Formula, System, Functional, Remark, Si-Cl bond distance [angstrom], Bond length d(Si-Si) [angstrom], Si–F bond length to the adsorbate [angstrom]
"dimerized Si(100) (2×1) with a monolayer of Cl, one on each dimer atom", "surface Si atom (bonded to Cl and Si, and to 2 F of the adsorbate; 0.1 Å above the adsorbate-free surface's top heavy atom) beside reacted ClF3 (split into Cl (on Si) and 3 × F (on Si)), coverage 0.85 per nm²", r²SCAN+rVV10, other products may be lower, 2.02, 2.36, 1.58